Calculations on CsUNb2O8 (space group P-3m1) with r²SCAN+U yield an other spins edge below the valence band top of 1.13 eV and an other spins edge above the conduction band bottom of 0.30 eV.

With r²SCAN+U, we obtain for CsBiCuF6 (space group P1) an other spins edge below the valence band top of 0.07 eV and an other spins edge above the conduction band bottom of 2.08 eV.

Calculations on SrNpVO6 (space group P312) with r²SCAN+U yield an other spins edge below the valence band top of 1.49 eV and an other spins edge above the conduction band bottom of 0.70 eV.

With r²SCAN+rVV10, we obtain for C16H32CoN6O14 (space group P-1) an other spins edge below the valence band top of 0.46 eV and an other spins edge above the conduction band bottom of 0.49 eV.

Calculations on K2CoCr4O14·2H2O (space group P-1) with r²SCAN+U yield an other spins edge below the valence band top of 0.33 eV and an other spins edge above the conduction band bottom of 0.01 eV.

With r²SCAN+U, we obtain for Cs2TlVOF5 (space group I4mm) an other spins edge below the valence band top of 1.32 eV and an other spins edge above the conduction band bottom of 0.76 eV.

Calculations on Al2VO5 (space group Cmcm) with r²SCAN+U yield an other spins edge below the valence band top of 1.56 eV and an other spins edge above the conduction band bottom of 0.86 eV.

With r²SCAN+U, we obtain for TlSrMoF6 (space group P-31c) an other spins edge below the valence band top of 1.51 eV and an other spins edge above the conduction band bottom of 0.08 eV.